Within PBE0-D3(BJ), the gas-phase reaction Hf(SiH3)4 → Hf(SiH3)3 + SiH3 is found to have a reactant Hf-Si distance to the leaving group of 2.728 Å, a sum of Wiberg-Mayer bond orders to the leaving ligand of 0.92, a relaxed force constant of the bond that breaks of 112 N/m, a QTAIM charge of the leaving ligand in the reactant of -0.44 e and a vertical bond dissociation energy, electronic energy only of 262 kJ/mol.